First-principles data

r2SCAN+SOC predicts that Ta₂ZrN₄ in No. 63 has an electronic density of states near the Fermi level (within about 0.4 eV) of 0.368 states/eV per atom. PET-OMAD-S (machine-learned potential) gives In₂Pd₄Ca in No. 136 a shear modulus (VRH average) of 21.37 GPa, a modulus of elasticity (Hill average) of 60.17 GPa, an elastic stiffness c11 of 111.5 GPa, an elastic stiffness c12 of 104.3 GPa, an elastic stiffness c13 of 96.68 GPa and an elastic stiffness c33 of 178.9 GPa. LDA gives Pd on the Ag site (Pd_Ag) in chalcopyrite GaAgSe₂ (1 in 10) (remark: doubtful: the moment doesn't fit the electron count, so bands are partly filled on this k-mesh) a net magnetic moment of the simulation cell (spin only) of 0.856 Bohr magnetons and a maximum spin magnetic moment on a single atom of 0.401 Bohr magnetons. PBEsol+DMFT predicts that the (100) face of Mn₂HfP₂ in No. 139 (5.7 Å film) has a calculated band gap of 0.00 eV. r2SCAN gives a neutral Ca monovacancy (V_Ca) in Zn₂Cu₂Ca in No. 139 (25-atom cell) an electronic density of states near the Fermi level (within about 0.4 eV) of 0.405 states/eV per atom. PBEsol+SOC gives the (100) face of PdCo₃Fe₄ in No. 139 (3.8 Å film) a work function of 4.70 eV. PBEsol gives the (010) surface of InGaP2 in Cm (10.0 Å film) a γ_surf of 0.75 J/m². PBEsol predicts that a neutral Pt vacancy in FeCo3Pt4 in I4/mmm (32-atom cell, from the pure elements) has a ΔEf of 2.38 eV. r2SCAN+rVV10 gives Fe on the Cu site (Fe_Cu) in orthorhombic ZnCu₂SiS₄ (1 in 8) (remark: doubtful: it includes the strain energy of another functional's geometry) an energy of substitution of 0.83 eV. r2SCAN gives Na on the Ca site (Na_Ca) in PbCaSr in No. 62 (12.5% Na) a length of lattice vector a of 8.376 Å, a cell length b of 5.238 Å, a c-axis length of 9.706 Å, a mean distance between the dopant and its 4 nearest neighbours of 3.284 Å and a change in cell volume per atom of -0.667 %. r2SCAN predicts that a neutral Nb monovacancy (V_Nb) in NbZr₂ in No. 129 (24-atom cell) has an electronic density of states near the Fermi level (within about 0.4 eV) of 1.332 states/eV per atom. PBEsol gives a neutral Cu monovacancy (V_Cu) in Cu₂Pd₅Sb in No. 12 (32-atom cell) an electronic density of states near the Fermi level (within about 0.4 eV) of 0.438 states/eV per atom. optPBE-vdW predicts that a neutral Ta monovacancy (V_Ta) (site 3 of 3) in CrTa₅ in No. 65 (24-atom cell, Ta-rich) (remark: doubtful: it includes the strain energy of another functional's geometry) has a ΔEf of 2.44 eV. PBEsol predicts that a neutral Pb vacancy (site 2 of 2) in Pb3CdSn2S6 in P-1 (36-atom cell, from the pure elements) has a ΔEf of 1.24 eV. r2SCAN gives GaPd₂Mg in No. 123 an electronic density of states near the Fermi level (within about 0.4 eV) of 0.388 states/eV per atom. HSE06 gives Ni on the Ti site (Ni_Ti) in B11 AuTi (1 in 16) an energy of substitution of 1.66 eV.